| Crystal | Case | Theory | Result |
|---|---|---|---|
| Co2N (cobalt nitride) | (100) slab, about 8 Å thick | vdW-DF3-opt1 | density of states within about 0.2 eV of the Fermi level 0.997 states/eV per atom |
| SrPd2P4 (strontium palladium phosphide) | (100) slab, about 10 Å thick (on the ordered crystal's own axes), with Sb for the outermost P | HSE06 | calculated band gap 0.00 eV |